First-principles data

* InGa3N4 in P3m1, O substituting for N (site 1 of 4), 25% O: DFT-r2SCAN calculated energy of the lowest unoccupied state relative to the highest occupied state 0.000 eV
* ordered Al0.75In0.25N in Pm-3m, neutral point defect V_N (next to 6 Al), 32-atom cell: DFT (LDA) (remark: doubtful) net spin magnetisation per cell 0.000 μB, highest spin magnetic moment among all atomic sites 0.000 μB
* Ba2PtAuAs2 in P-6m2: DFT-PBE stiffness matrix element C33 80.54 GPa, stiffness matrix element C44 23.81 GPa
* corundum vanadium(III) oxide, (0001)-oriented surface, 9.5 Å film: DFT-PBEsol specific surface energy 1.89 J/m^2
* ordered Ga0.5Al0.5P in P-4m2: PET-OMat-S (machine-learned potential) volume per atom 20.9 Å^3/atom
* zinc(II) oxide, (10-10)-oriented surface, 8.4 Å film: HSE06@PBE calculated bandgap energy 2.68 eV; vs expt.: bulk ZnO (wurtzite, P63mc): band gap = 3.44 eV (low temperature)
* B2 CoFe, neutral point defect V_Fe, 32-atom cell, Fe-rich: SevenNet-l3i5 (machine-learned potential) E_form 1.54 eV
* Ti8C5 in R-3m: DFT-r2SCAN unit cell dimension a 6.121 Å, length of lattice vector c 14.85 Å; vs expt.: a = 6.115, c = 14.9 Å (trigonal ordered)